O2 interstitial in amorphous InGaZnO4 with a low mass density of 5.53 g cm⁻³, site: beside a void, form at q = 0: triplet O2, metal bonds: none on the first O, Zn at 2.38 Å on the second O by HSE06 (relaxed in HSE06) (remark: a learned potential made the glass; not checked against measurements, and a related check on crystals missed; one site in one model) → correlation energy U including structural relaxation 0.35 eV